Relaxed structures from a DFT study of interstitial Cu in Al8SbAs7 (F-43m)

They can include metastable forms and reference structures, such as a clean host or a free molecule. Learned potentials proposed many of the starting structures, and made any amorphous part.

A periodic cell (Al32As28CuSb4, net moment 1 μB), relaxed in HSE06:
65
Lattice="0 11.485 0 -11.485 0 0 0 0 11.485" pbc="T T T"
As -2.879 2.838 0.001
As -8.594 2.85 0.024
As -11.481 5.722 0.008
As -8.619 8.595 0.017
As -2.87 8.598 0.005
Sb -11.478 11.457 0.007
As -5.745 11.481 0.03
Al -1.44 4.281 1.41
Al -10.048 7.145 1.432
Al -7.18 10.034 1.442
Al -4.321 1.428 1.467
Al -9.986 1.463 1.5
Al -7.208 4.218 1.524
Al -4.255 7.206 1.48
Al -1.496 9.977 1.495
As -2.85 5.729 2.838
As -0.034 2.822 2.861
As -5.679 2.906 2.932
As -8.628 5.713 2.867
As -11.438 8.631 2.861
As -5.771 8.562 2.868
As -8.593 11.476 2.884
As -2.882 11.451 2.875
Al -7.201 1.49 4.249
Al -9.992 4.175 4.214
Al -1.452 7.234 4.183
Al -4.276 9.946 4.231
Al -1.442 1.369 4.322
Al -7.222 7.143 4.321
Al -10.028 10.057 4.332
Al -4.221 4.381 4.417
As -8.62 2.833 5.744
Sb -11.425 5.702 5.738
Sb -5.739 11.447 5.74
As -2.846 2.811 5.761
As -5.8 5.74 5.763
As -8.62 8.603 5.752
As -2.882 8.6 5.759
As -11.479 11.457 5.756
Cu -2.528 6.092 6.147
Al -10.043 1.395 7.183
Al -4.251 1.446 7.241
Al -7.21 4.284 7.177
Al -4.44 7.189 7.229
Al -7.253 9.99 7.245
Al -1.435 10.036 7.186
Al -1.451 4.146 7.276
Al -9.982 7.222 7.258
As -5.768 2.832 8.597
As -8.615 5.72 8.633
As -2.884 5.726 8.638
As -0.019 8.584 8.62
As -8.621 11.469 8.633
As -2.867 11.456 8.629
As -11.431 2.828 8.665
As -5.773 8.649 8.675
Al -1.492 1.459 10.01
Al -4.276 4.191 9.987
Al -7.249 7.21 10.019
Al -9.999 9.959 9.998
Al -7.18 1.406 10.072
Al -10.026 4.294 10.094
Al -1.437 7.149 10.077
Al -4.303 10.062 10.097
Sb -5.741 5.709 11.479

A periodic cell (Al32As28CuSb4, charge -1), relaxed in HSE06:
65
Lattice="0 11.485 0 -11.485 0 0 0 0 11.485" pbc="T T T"
Sb -0.007 0.009 0.005
Sb -5.734 5.735 0.007
As -0.006 5.731 0.006
Al -4.329 1.42 1.407
Al -10.052 7.174 1.432
Al -7.189 10.037 1.427
Al -9.96 1.493 1.497
Al -7.273 4.247 1.491
Al -1.458 4.293 1.452
Al -4.25 7.272 1.495
Al -1.494 9.959 1.492
Cu -2.871 2.798 2.895
As -11.441 2.861 2.88
As -5.773 2.879 2.855
As -8.615 5.768 2.869
As -2.877 5.797 2.874
As -11.457 8.614 2.867
As -5.764 8.623 2.865
As -8.605 11.463 2.863
As -2.86 11.461 2.861
Al -7.259 1.503 4.236
Al -9.96 4.243 4.248
Al -1.498 7.272 4.247
Al -4.24 9.972 4.239
Al -1.4 1.407 4.338
Al -4.306 4.314 4.302
Al -7.18 7.184 4.309
Al -10.031 10.036 4.307
Sb -5.73 0.014 5.725
Sb -0.008 5.736 5.73
As -5.746 5.753 5.745
As -8.608 8.61 5.743
As -8.605 2.876 5.762
As -2.856 2.877 5.768
As -2.866 8.623 5.763
As -11.452 11.459 5.762
Al -10.033 1.431 7.186
Al -7.182 4.313 7.181
Al -9.995 7.228 7.231
Al -4.31 7.184 7.179
Al -7.227 9.996 7.226
Al -1.429 10.035 7.189
Al -4.24 1.5 7.253
Al -1.492 4.248 7.267
As -11.458 2.871 8.612
As -5.762 2.875 8.602
As -8.615 5.741 8.614
As -2.87 5.767 8.613
As -11.482 8.605 8.618
As -5.742 8.611 8.608
As -8.61 11.48 8.611
As -2.866 11.464 8.602
Al -7.184 1.43 10.035
Al -1.498 1.492 9.958
Al -4.252 4.245 9.958
Al -10.051 4.306 10.049
Al -7.233 7.229 9.993
Al -9.996 9.992 9.995
Al -4.309 10.039 10.033
Al -1.433 7.172 10.052
As -2.88 2.863 11.434
As -8.615 2.869 11.455
As -8.618 8.607 11.481
As -2.869 8.613 11.455
As -5.757 11.466 11.459

A periodic cell (Al32As28CuSb4, charge +1), relaxed in DD-RSH-CAM:
65
Lattice="0 11.485 0 -11.485 0 0 0 0 11.485" pbc="T T T"
As -2.897 2.882 0.005
Sb -5.746 5.728 0.009
As -0.001 5.744 -0.001
As -8.606 8.588 0.016
As -5.76 11.471 0.003
Al -1.445 4.358 1.443
Al -10.069 7.171 1.439
Al -7.19 10.047 1.44
Al -4.377 1.426 1.451
Cu -1.472 1.397 1.485
Al -9.978 1.48 1.491
Al -7.251 4.238 1.5
Al -4.256 7.23 1.5
Al -1.504 9.968 1.5
As -5.759 2.874 2.892
As -0.005 2.886 2.897
As -8.621 5.747 2.867
As -2.893 5.737 2.89
As -5.773 8.591 2.867
As -0.001 8.611 2.882
As -8.629 11.465 2.882
As -2.927 11.459 2.923
Al -7.251 1.477 4.254
Al -9.951 4.265 4.287
Al -4.33 4.308 4.327
Al -7.19 7.159 4.325
Al -1.502 7.23 4.253
Al -4.305 9.909 4.303
Al -10.063 10.04 4.325
Al -1.454 1.426 4.374
Sb -0.011 5.729 5.744
As -8.625 8.602 5.74
As -8.614 2.85 5.763
As -2.895 2.874 5.756
As -5.757 5.735 5.754
As -2.869 8.591 5.771
Sb -5.754 11.474 5.751
As -0.006 11.472 5.756
Al -10.067 1.421 7.184
Al -4.257 1.477 7.248
Al -1.503 4.238 7.248
Al -7.184 4.301 7.182
Al -9.994 7.216 7.236
Al -4.327 7.158 7.188
Al -7.244 9.968 7.241
Al -1.441 10.047 7.187
As -8.611 0.002 8.609
As -11.482 2.869 8.62
As -5.764 2.851 8.614
As -8.621 5.723 8.618
As -2.869 5.746 8.619
As -5.743 8.602 8.622
As -0.018 8.589 8.605
As -2.885 11.464 8.625
Al -9.927 9.904 9.927
Al -1.494 1.478 9.973
Al -4.286 4.263 9.952
Al -7.238 7.215 9.991
Al -7.187 1.421 10.064
Al -10.06 4.306 10.057
Al -1.441 7.17 10.066
Al -4.328 10.04 10.06
Sb -11.425 11.412 11.421
As -8.623 2.869 11.479
As -2.885 8.611 11.482

A periodic cell (Al32As28CuSb4, net moment 1 μB), relaxed in DD-RSH-CAM with forces of up to 0.15 eV/Å left:
65
Lattice="0 11.485 0 -11.485 0 0 0 0 11.485" pbc="T T T"
As -8.596 2.849 0.023
As -2.877 2.841 0.005
As -11.482 5.721 0.009
As -8.62 8.595 0.016
As -2.871 8.596 0.006
Sb -11.477 11.456 0.005
As -5.746 11.481 0.03
Al -1.442 4.283 1.418
Al -10.043 7.142 1.43
Al -7.183 10.033 1.441
Al -4.316 1.422 1.461
Al -9.986 1.463 1.5
Al -7.216 4.222 1.519
Al -4.253 7.207 1.487
Al -1.499 9.979 1.493
As -0.032 2.824 2.862
As -5.697 2.89 2.914
As -8.624 5.716 2.871
As -2.851 5.731 2.855
As -11.427 8.642 2.851
As -5.771 8.566 2.868
As -8.593 11.475 2.884
As -2.881 11.454 2.877
Al -9.986 4.174 4.214
Al -1.437 7.252 4.175
Al -4.275 9.949 4.23
Al -1.444 1.376 4.326
Al -7.208 1.485 4.253
Al -7.216 7.142 4.324
Al -10.024 10.059 4.335
Al -4.25 4.349 4.386
As -8.616 2.837 5.747
Sb -11.425 5.7 5.736
Sb -5.735 11.449 5.742
As -2.848 2.829 5.761
As -5.779 5.739 5.764
As -8.618 8.6 5.75
As -2.885 8.598 5.755
As -11.481 11.458 5.755
Cu -2.546 6.072 6.125
Al -10.039 1.392 7.182
Al -4.249 1.453 7.242
Al -7.204 4.286 7.177
Al -4.443 7.204 7.246
Al -7.257 9.992 7.244
Al -1.438 10.036 7.184
Al -1.439 4.139 7.293
Al -9.981 7.222 7.258
As -5.768 2.833 8.601
As -8.614 5.719 8.63
As -2.888 5.721 8.636
As -0.023 8.581 8.618
As -8.622 11.468 8.633
As -2.868 11.457 8.627
As -11.421 2.82 8.672
As -5.781 8.658 8.683
Al -1.494 1.458 10.012
Al -4.274 4.19 9.99
Al -7.252 7.209 10.021
Al -9.999 9.956 9.995
Al -7.183 1.404 10.072
Al -10.022 4.296 10.097
Al -1.442 7.146 10.076
Al -4.3 10.065 10.1
Sb -5.738 5.711 11.481

A periodic cell (Al32As28CuSb4, charge -1), relaxed in DD-RSH-CAM:
65
Lattice="0 11.485 0 -11.485 0 0 0 0 11.485" pbc="T T T"
Sb -0.007 0.009 0.005
Sb -5.734 5.735 0.007
Al -4.344 1.403 1.393
Al -1.437 4.311 1.432
Al -10.046 7.179 1.436
Al -7.193 10.032 1.431
Al -9.963 1.496 1.5
Al -7.27 4.243 1.496
Al -4.246 7.268 1.499
Al -1.498 9.961 1.496
Cu -2.872 2.804 2.893
As -11.456 2.862 2.878
As -5.756 2.877 2.857
As -8.615 5.765 2.869
As -2.876 5.779 2.873
As -11.46 8.613 2.868
As -5.76 8.623 2.864
As -8.605 11.466 2.862
As -2.862 11.475 2.862
Al -7.257 1.505 4.234
Al -9.963 4.24 4.245
Al -1.502 7.268 4.243
Al -4.238 9.972 4.237
Al -4.326 4.331 4.322
Al -7.186 7.189 4.305
Al -10.027 10.031 4.304
Al -1.388 1.392 4.351
Sb -5.731 0.013 5.726
Sb -0.008 5.736 5.73
As -8.608 8.61 5.742
As -8.605 2.877 5.759
As -2.858 2.876 5.752
As -5.758 5.765 5.756
As -2.865 8.623 5.759
As -11.443 11.45 5.771
Al -10.03 1.434 7.191
Al -7.188 4.309 7.187
Al -9.993 7.23 7.233
Al -4.307 7.188 7.184
Al -7.23 9.993 7.229
Al -1.432 10.031 7.194
Al -4.238 1.502 7.251
Al -1.496 4.244 7.264
As -11.461 2.87 8.612
As -5.758 2.875 8.603
As -8.615 5.742 8.614
As -2.87 5.764 8.613
As -11.481 8.606 8.617
As -5.742 8.611 8.608
As -8.61 11.481 8.611
As -2.865 11.467 8.602
Al -7.189 1.433 10.031
Al -1.501 1.495 9.961
Al -4.248 4.242 9.961
Al -10.046 4.302 10.044
Al -7.235 7.231 9.991
Al -1.437 7.177 10.046
Al -9.994 9.991 9.993
Al -4.306 10.034 10.029
As -5.767 11.456 11.449
As -8.615 2.869 11.458
As -2.879 2.864 11.45
As -11.477 5.745 11.478
As -8.617 8.608 11.48
As -2.869 8.612 11.458
